Within SCAN+rVV10, Au3Pt2Fe in Cm, #8 is found to have a calculated band-gap energy of 0.00 eV.
A (1 0 0)-oriented surface of Pb5S3SeTe in Imm2, #44 (slab thickness = 6.4 Å) was studied in HSE06, where its calculated band-gap energy equals 0.00 eV.